Computed values

initially clean Si(100)-p(2×2) buckled-dimer surface with F at a coverage of 13.5 × 10¹⁴ cm⁻², one impact of a neutral 25 eV Ar atom, normal impact, in-plane distance from the aim point 0.72 Å for F (height 1.0 Å) and 1.81 Å for Si (depth 0.2 Å), sample at 0 K, depths referenced to the topmost host atom, negative outward by r2SCAN molecular dynamics (remark: one trajectory, not a mean) → kinetic energy of the projectile (at 41 fs) 6.13 eV, kinetic energy of the projectile (at 55.1 fs) 2.49 eV, kinetic energy of the projectile (at 105 fs) 1.25 eV, kinetic energy of the projectile (at 158.2 fs) 1.12 eV, kinetic energy of the projectile (at 185.2 fs) 1.18 eV, kinetic energy of the projectile (at 238.8 fs) 1.21 eV
pristine tungsten (100) surface, one impact of a neutral 15 eV He atom, incidence: normal, impact parameters: 1.65 Å and 1.80 Å (two first-layer W atoms), slab temperature: 0 K, depth origin: topmost host atom, positive downward by r2SCAN molecular dynamics (remark: one trajectory, not a mean) → kinetic energy of the projectile (at 16.2 fs) 0.65 eV, kinetic energy of the projectile (at 18.8 fs) 6.28 eV, kinetic energy of the projectile (at 25.7 fs) 11.19 eV, kinetic energy of the projectile (at 28.4 fs) 12.52 eV, kinetic energy of the projectile (at 31.1 fs) 13.01 eV, kinetic energy of the projectile (at 36.2 fs) 13.25 eV